wurtzite AlN, Sb atom occupying a N lattice site (SbN), spin magnetic moments of 0 and 1 μB in charge states 0 and -1, respectively by HISS (remark: such values missed their lab check) -> vertical electron photoionization energy of the defect in charge state -1 1.91 eV, classical (Franck-Condon) emission energy for radiative hole capture at charge -1 4.71 eV
monoclinic ZrO<sub>2</sub>, vanadium atom occupying a Zr lattice site, spin magnetic moments of 1 and 0 μB in charge states +2 and +1, respectively by HISS (remark: the same atoms are lower as another defect; the host also self-traps holes; such values missed their lab check) -> E<sub>abs</sub> for hole photoemission to the valence band from q = +2 (vertical) 2.32 eV